{"compound": "Cs2CaSnO4", "space_group": "P1", "method": "HSE06", "volume [Å³ per atom]": 17.6}